Calculated properties

DFT-PBEsol run on Sr2PdAg (space group P4/mmm) finished: DOS within ~0.2 eV of E_F = 0.501 states/eV per atom, average Fermi velocity = 5.843 10⁵ m/s, isotropic shear modulus μ (Hill approximation) = 18.86 GPa, Young's modulus E in the Hill approximation = 48.97 GPa, second-order elastic constant C11 = 67.05 GPa, second-order elastic constant C12 = 27.79 GPa
DFT-HSE06 run on triclinic Rh₆Bi₃Te₈Se (space group P1), dopant pair: middle (remark: doubtful: it includes the strain energy of another functional's geometry) finished: defect–defect interaction energy (negative if attractive) = 0.081 eV
DFT-r2SCAN run on monoclinic PtNiSb₄ (space group P2/m), (1 1 0) facet, 6.3 Å thick layer finished: average nearest-neighbor distance = 2.526 Å, slab thickness d between the centres of the outermost atoms = 4.200 Å, shortest nearest-neighbor distance = 2.509 Å
DFT-PBEsol run on Sr2Bi2O2Se3 (space group C2/m), As substituting for Se (10-fold site), 1 in 9 finished: calculated max. energy gap near E_F = 0.899 eV, calculated energy separation between the highest filled and lowest empty states = 0.000 eV
DFT-HSE06 run on NbCu2 (space group I4/mmm), (110) surface, 9.6 Å film finished: vacuum work function = 4.10 eV
DFT-PBEsol run on Sr3CaO12 (space group C2) finished: heat of formation = -1.47 eV/atom
vdW-DF2 run on Ta4AuC3 (space group P63/mmc) (remark: doubtful: it includes the strain energy of another functional's geometry) finished: heat of formation = -0.44 eV/atom
AM05 run on monoclinic SrWO₄ (space group C2/c), Ni-on-W substitution (NiW), 1-in-4 replacement finished: calculated max. energy gap near E_F = 2.217 eV, calculated energy separation between the highest filled and lowest empty states = 0.263 eV
DFT-r2SCAN run on rhombohedral HfNb₃WC₅ (space group R3m), Ti-on-Hf substitution (TiHf), 1-in-4 replacement (remark: doubtful: the cells may differ in a second way, such as a distortion that only some of them made, so their differences needn't come from the stated change) finished: DOS within ~0.4 eV of E_F = 0.323 states/eV per atom
vdW-DF2 run on orthorhombic Mg₃SiO (space group Imma) finished: DOS within ~0.4 eV of E_F = 0.112 states/eV per atom
DFT (LDA) run on CaZrO₃, (010)-oriented film, roughly 10 angstroms thick, using the ordered phase's crystallographic axes finished: electron affinity (EA) = 1.57 eV
DFT-PBEsol run on AuCu3-type YbPd₃ finished: compression modulus = 139 GPa
DFT (LDA) run on rhombohedral PbCd₅Se₆ (space group R3), neutral Se monovacancy (VSe) (site 3 of 4), 24-atom host supercell, chemical potentials taken from the elemental phases (remark: doubtful: it includes the strain energy of another functional's geometry) finished: defect formation enthalpy ΔH_f = 2.57 eV
DFT-HSE06 run on orthorhombic Ba₂GaSe (space group Cmcm), (0 0 1) facet, 4.5 Å thick layer (remark: doubtful: this k-mesh is coarse for a metal) finished: ionization energy = 2.14 eV
SevenNet-l3i5 (machine-learned potential) run on hexagonal Ba₂Ga₃Si (space group P6̄m2), (112̄0) facet, 4.3 Å thick layer finished: γ_surf = 0.51 J/m2
DFT-r2SCAN run on K2IrF6 (space group P-3m1), neutral He interstitial, 27-atom cell, from the pure elements (remark: doubtful) finished: defect formation enthalpy ΔH_f = 0.84 eV